At the PBEsol level, CaLuS2 (space group P4/mmm) shows a D(E) averaged from about 0.2 eV below to about 0.2 eV above E_F of 0.254 states/eV per atom, a Fermi-surface average of v_F of 8.695 10⁵ m/s, a G_Hill of 56.78 GPa, a Young's modulus (Voigt–Reuss–Hill average) of 139.8 GPa, a c11 of 154.9 GPa and a c12 of 86.28 GPa.
At the HSE06 level, L12 TiPd3 (under biaxial strain of -1% in the (001) plane) shows a D(E) averaged from about 0.2 eV below to about 0.2 eV above E_F of 0.292 states/eV per atom, a Fermi-surface average of v_F of 3.222 10⁵ m/s, a strain energy E_s of 2.724 meV per atom and a half-trace of the in-plane stress tensor (compression negative) of -3.065 GPa.